## CoRh6Pt in C2/m
DFT-r2SCAN results
Co 3d PDOS at EF (states/eV/Co atom): 1.18
Rh 4d PDOS at EF (states/eV/Rh atom): 1.20
Pt 5d PDOS at EF (states/eV/Pt atom): 0.94

## Sc4In3Ge in Pmm2
DFT-r2SCAN results
Sc 3d PDOS at EF (states/eV/Sc atom): 1.22
In 5s PDOS at EF (states/eV/In atom): 0.015
In 5p PDOS at EF (states/eV/In atom): 0.37
Ge 4s PDOS at EF (states/eV/Ge atom): 0.010
Ge 4p PDOS at EF (states/eV/Ge atom): 0.19